DFT results

formula  symmetry  system  theory  result
tetragonal ordered Ta₀.₅Nb₀.₅Pd  P4/mmm  -  MACE-MPA-0 (machine-learned potential)  formation energy from the elements -0.3 eV atom⁻¹
trigonal GaAl₂P₂Sb  P3m1  -  PET-MAD-S 1.6 (machine-learned potential)  G_VRH 38.40 GPa; Young's modulus E in the Hill approximation 97.06 GPa; elastic constant C11 123.8 GPa; elastic constant C12 42.89 GPa; elastic constant C13 35.39 GPa; elastic constant C33 141.8 GPa
CsRbLi4P2  Pmm2  -  PBEsol  conduction-band effective mass 0.27 m₀
tetragonal Cs₂SeI₄  I4/mmm  biaxially strained by +2.4% in the (001) plane, cell otherwise fixed  DD-RSH-CAM  theoretical energy band gap 3.7 eV